Calculations on the intrinsic SF on (111) in CdTe (cadmium(II) telluride) in F4̄3m, No. 216 (n-type, carrier concentration 2×10²⁰ cm⁻³) with DFT (r2SCAN) yield a dilatation normal to the fault plane of 0.021 Å. With DFT (r2SCAN), we obtain for Cl_W at the (103)[010] symmetric tilt grain boundary in C11b WSi₂ (lowest-energy site, one solute atom per 1.00 nm²) a shortest Cl-Si distance from the solute of 2.14 Å, a Bader charge of solute Cl of -1.10 e and a Cl solute Voronoi volume of 14.3 Å³. Calculations on the reaction SiHI* → SiH* + I* on Si/Ti-terminated C54-TiSi2(131) (axes a < b < c) with rev-vdW-DF2 (remark: this method missed its lab check) yield a forward activation barrier from the adsorbed reactant of 0.05 eV. Calculations on an In atom (with a share of the trapped electrons; neighbours O at 2.18, 2.18, 2.22, 2.28 and 2.46 Å; nearest metal Zn at 2.89 Å; 3.85 Å from the defect) at interstitial H (charge -1; as a hydroxyl; nearest metals Ga at 2.3 Å, Zn at 2.4 Å, Zn at 2.7 Å, Ga at 2.8 Å and In at 2.9 Å) in underdense amorphous InGaZnO₄ of density 5.53 g/cm³ with HSE06 ΔSCF on r2SCAN geometries (remark: not checked against measurements; a learned potential made the glass; metals trap two of the electrons, and in HSE06 such forms are almost never as stable as charge +1; without the cell's charged background, about 0.2 eV higher per unit of positive charge) yield a ΔBE(In 3d) relative to the In mean in the defect-free film of -0.23 eV.